DFT results

With WC, we obtain for a sheet of WSSe (remark: doubtful) an ionization potential of 5.87 eV. Calculations on an atomically thin sheet of PbSnO2 (lead tin oxide) (strained +1% along both in-plane axes) with WC (remark: doubtful) yield an ionization potential of 5.62 eV. With HSE06@PBE, we obtain for an atomically thin sheet of Tl2O (thallium oxide) (strained +1.5% along both in-plane axes) an ionization potential of 5.32 eV. With PBE+D4, we obtain for an atomically thin sheet of GaTe (gallium telluride) (lattice fixed to that of GaSe) an ionization potential of 4.27 eV. Calculations on an atomically thin sheet of GeS2 (uniaxial strain of +3% in the sheet plane, transverse to the shortest primitive vector) with DFT (r2SCAN) yield an ionization potential of 5.96 eV. Calculations on an atomically thin sheet of VReS4 (vanadium rhenium sulfide) with optB88-vdW yield an ionization potential of 5.65 eV. With RPBE, we obtain for an atomically thin sheet of BP an ionization potential of 5.06 eV. Calculations on an atomically thin sheet of WMoO6 (tungsten molybdenum oxide) with DFT (r2SCAN) (remark: doubtful) yield an ionization potential of 9.18 eV. With PBE+D3, we obtain for an atomically thin sheet of As4S3Se3 (strained -1% along both in-plane axes) (remark: doubtful) an ionization potential of 5.12 eV. With DFT (PBE), we obtain for a sheet of MoSSe (remark: doubtful) an ionization potential of 6.00 eV. With DFT (PBE), we obtain for an atomically thin sheet of Pb3GeSSe2Te (uniaxial strain ε_xx = +0.75%, x ∥ shortest lattice vector) (remark: doubtful) an ionization potential of 4.58 eV. With SCAN, we obtain for an atomically thin sheet of BiTeCl (uniaxial strain of +1.6% parallel to the shortest primitive vector, no Poisson relaxation) (remark: doubtful) an ionization potential of 6.10 eV. With HSE06+D3(BJ), we obtain for a sheet of As2Se3 (+2.4% uniaxial strain along a shortest lattice vector, other dimensions held) an ionization potential of 5.55 eV. With HSE06@PBE, we obtain for a sheet of GeBiSbSe4 an ionization potential of 5.83 eV. Calculations on an atomically thin sheet of HgI2 (mercury iodide) with DFT (r2SCAN) yield an ionization potential of 6.51 eV. With DFT (r2SCAN), we obtain for an atomically thin sheet of WMoTe4 (tungsten molybdenum telluride) (strained +1.6% along both in-plane axes) an ionization potential of 5.03 eV. Calculations on an atomically thin sheet of Sc2PCl2I with DFT (PBEsol) yield an ionization potential of 4.69 eV. With HSE06@PBE, we obtain for an atomically thin sheet of La2GeBr2 (strained +2.4% along both in-plane axes) an ionization potential of 4.81 eV. Calculations on an atomically thin sheet of SnPtSe4 (tin platinum selenide) (strained +3% along both in-plane axes) with DFT (PBE) yield an ionization potential of 5.69 eV. With HSE06@PBE, we obtain for an atomically thin sheet of BiSbS3 (remark: doubtful) an ionization potential of 6.48 eV. Calculations on an atomically thin sheet of BiSb3Te6 (strained +0.5% along both in-plane axes) with PBEsol+D3(BJ) yield an ionization potential of 5.07 eV. With HSEsol, we obtain for an atomically thin sheet of BN an ionization potential of 6.68 eV. Calculations on a sheet of Sn2SiGeSe8 (+1.2% biaxial strain in its plane) with DFT (LDA) yield an ionization potential of 5.93 eV. With hybrid DFT (HSE06), we obtain for an atomically thin sheet of BAs an ionization potential of 5.18 eV.